Calculated properties

| Compound | Space group | Functional | Formation energy [eV/atom] |
|---|---|---|---|
| Ru2SbS | Pmm2 | DFT (LDA) | -0.08 |